* TiAsCl in P3m1, Sc dopant on a Ti site (ScTi), biaxial ε_∥ = -1% on (0001), doping level 1/9: PBE+D3(BJ) lattice constant a 3.422 Å, lattice constant c 5.987 Å, mean distance from the doped site to its 6 nearest neighbours 2.582 Å, change in volume per atom 1.121 %
* cadmium telluride (CdTe), (10-10) film, film thickness ~12 Å: GGA-PBEsol lattice constant a 4.592 Å, lattice constant b 7.530 Å, mean distance to the nearest neighbour 2.769 Å, height between the outermost atoms 9.799 Å
* CdS, (110) film, about 15 Å thick: GGA-PBE lattice constant a 4.183 Å, lattice constant b 5.916 Å, mean distance to the nearest neighbour 2.525 Å, height between the outermost atoms 12.85 Å
* beta-Nb2N in P-31m, B substituting for N (site 2 of 2), 11.1% B: GGA-PBEsol lattice constant a 5.295 Å, lattice constant c 4.946 Å, mean distance from the doped site to its 6 nearest neighbours 2.200 Å, change in volume per atom 1.314 %
* erbium tantalate (ErTaO4) in I-4m2: GGA-PBEsol lattice constant a 3.987 Å, lattice constant c 10.91 Å, density 7.891 g/cm³, mean distance to the nearest neighbour 2.009 Å, shortest distance between two atoms 1.964 Å
* ZnMn2S4 in I4_1/amd, Ga dopant on a Zn site (GaZn), 1 of 4 replaced: GGA-PBEsol lattice constant a 6.810 Å, lattice constant c 9.635 Å, mean distance from the doped site to its 4 nearest neighbours 2.294 Å, change in volume per atom -0.030 %
* In4As3P in P-42m, S dopant on an As site (SAs) (site 1 of 2), 8.33% S-doped, under +1.6% (001) epitaxial strain: GGA-PBE lattice constant a 6.231 Å, lattice constant c 6.004 Å, mean distance from the doped site to its 4 nearest neighbours 2.704 Å, change in volume per atom 0.212 %
* ZrHfO4 in I-4m2: GGA-PBEsol lattice constant a 3.985 Å, lattice constant c 10.57 Å
* SnGe2Se3 in P3m1: GGA-PBEsol lattice constant a 4.005 Å, lattice constant c 10.01 Å, density 5.981 g/cm³, mean distance to the nearest neighbour 2.754 Å, shortest distance between two atoms 2.706 Å
* NaAgClBr in R3m, Pb dopant on an Ag site (PbAg), x_Pb = 25%: GGA-PBE lattice constant a 4.231 Å, lattice constant c 21.02 Å, mean distance from the doped site to its 6 nearest neighbours 3.053 Å, change in volume per atom 11.37 %
* PbSbS2Br in C2/m: r²SCAN lattice constant a 13.96 Å, lattice constant b 4.035 Å, lattice constant c 10.32 Å
* cobalt antimony sulfide (CoSbS) in P2_13, Cl dopant on a S site (ClS), 1 of 16 replaced: GGA-PBEsol lattice constant a 5.766 Å, mean distance from the doped site to its 4 nearest neighbours 2.439 Å, change in volume per atom 0.516 %